Simulation summary

When Hᵢ[0] in Zn₃K₂O₄ (space group C2/c, #15) (36-atom cell, chemical potentials of the pure elements) is calculated with HSE06 hybrid DFT (remark: doubtful: it includes the strain energy of another functional's geometry), the E_form is 1.59 eV. We ran HSE06 hybrid DFT on the (010) surface of ZrTiSiGe (space group Pm) (5.5 Å film) and found that its computed bandgap is 0.00 eV. We ran HSE06 hybrid DFT on an AuNiBaP(101) slab (space group P4/nmm, #129) (3.7 Å thin film) and found that its computed lowest direct band-gap energy E_dir is 0.862 eV. We ran DFT (PBEsol) on SrTeV₂O₈ (space group C2/m, #12) (remark: doubtful: two programs disagree under PBEsol) and found that its extinction coefficient at 589 nm is 0.519 and its extinction coefficient at 193 nm is 1.485. We ran HSE06 hybrid DFT on ordered AlAs₀.₇₅Sb₀.₂₅ (space group P3m1, #156) and found that its computed max. energy gap near E_F is 1.087 eV and its computed HOMO-LUMO gap is 1.087 eV. We ran WC on a TlCO₂H(001) slab (space group Pnna, #52) (8.7 Å thin film) and found that its computed bandgap is 3.12 eV. When the (100) surface of ZrNbN (space group P4/nmm) (6.6 Å film) is calculated with DFT (PBEsol), the specific surface energy is 2.56 J/m2. When Ge substituting for Te in Cu2CdSnTe4 (space group I-42m) (1 in 16) is calculated with r2SCAN meta-GGA, the unit-cell edge length a is 6.208 angstrom, the unit cell dimension c is 12.37 angstrom, the ⟨d_NN⟩ (dopant site, 4-fold coordination) is 2.521 angstrom and the relative variation of the volume per atom is -1.509 %. We ran BLYP on In_Ge (site 1 of 2) in LaGe₂TaO₈ (space group I-4, #82) (1-in-4 replacement) and found that its total spin magnetic moment of the cell is 1 μB and its largest local magnetic moment (spin contribution) is 0.484 μB. We ran HISS on Y_Sc in ScGeSe (space group P4/nmm, #129) (12.5% Y doping) (remark: doubtful) and found that its DOS near E_F (about ±0.4 eV) is 0.206 states/eV per atom. When B_C (next to 3 Ta and 3 Zr) in WTa₂Zr₂C₅ (space group C2/m, #12) (1-in-15 replacement) is calculated with r2SCAN meta-GGA, the energy of substitution is 0.60 eV. We ran HSE06 hybrid DFT on Cu_Rh[0] (4-fold site) in CuRh₅Sc₂B₂ (space group P4/mbm, #127) (40-atom supercell) and found that its DOS near E_F (about ±0.4 eV) is 0.331 states/eV per atom. We ran HSE06 hybrid DFT on Mn₈Be₆Si₆O₂₄SeS (space group P23, #195) (remark: not the ground state) and found that its G_H is 48.78 GPa, its VRH Young's modulus is 129.3 GPa, its largest local magnetic moment (spin contribution) is 4.344 μB, its formation energy referenced to the P-43n phases of Be₃Mn₄Si₃O₁₂S and Be₃Mn₄Si₃O₁₂Se is 0.694 meV atom⁻¹, its Poisson's ratio from the Hill-averaged bulk and shear moduli is 0.325 and its longitudinal wave speed c_L in a polycrystal is 7.512 km/s. When a Cs₂Te₃(110) slab (space group Cmc2₁, #36) (6.9 Å thin film) is calculated with r2SCAN meta-GGA, the specific surface energy is 0.15 J/m2. When MoNb₃ (space group Fmmm, #69) is calculated with DFT-LDA, the DOS near E_F (about ±0.4 eV) is 1.088 states/eV per atom. We ran r2SCAN meta-GGA on a SnSeTe(110) slab (space group C2/m, #12) (11.4 Å thin film) and found that its workfunction is 4.80 eV. When V_Cd[0] in CdMg₂TeO₆ (space group R3, #146) (40-atom supercell) is calculated with HSE06 hybrid DFT, the computed max. energy gap near E_F is 2.540 eV, the computed HOMO-LUMO gap is 0.191 eV, the total spin magnetic moment of the cell is 2 μB and the largest local magnetic moment (spin contribution) is 0.442 μB. We ran TM on Bi₃La₄Mg₄SbO₂ (space group Amm2, #38) (remark: doubtful: it includes the strain energy of another functional's geometry) and found that its formation energy per atom is -1.33 eV per atom. We ran DFT-LDA on the (101) surface of Mg4AgGa5 (space group P4/mmm) (6.0 Å film) (remark: doubtful) and found that its DOS near E_F (about ±0.2 eV) is 0.315 states/eV per atom. We ran DFT-LDA on the (11-20) surface of KCrOsO6 (space group P312) (7.6 Å film) (remark: not the ground state) and found that its conduction band minimum below the vacuum level is 5.34 eV. We ran vdW-DF3-opt2 on SrCsTeF (space group P4/nmm, #129) and found that its K_0 is 28 GPa. When Sb_Si (next to 3 Ge and 1 Si) in ordered Si₀.₅Ge₀.₅ (space group Amm2, #38) (25% Sb-doped, under +1.5% (10-10) epitaxial strain) is calculated with DFT (PBEsol), the unit-cell edge length a is 13.06 angstrom, the length of lattice vector b is 3.981 angstrom, the unit cell dimension c is 7.037 angstrom, the ⟨d_NN⟩ (dopant site, 4-fold coordination) is 2.603 angstrom and the relative variation of the volume per atom is 4.331 %. We ran r2SCAN meta-GGA on Pt substituting for Ni in Y12Ni6Sn (space group Im-3) (1 in 12) and found that its energy of substitution is -1.87 eV. When Ge_B (site 2 of 2) in Ba₅B₄O₁₀F₂ (space group C2/c, #15) (1-in-8 replacement) is calculated with r2SCAN+D3(BJ)-ATM, the total spin magnetic moment of the cell is 1 μB and the largest local magnetic moment (spin contribution) is 0.147 μB.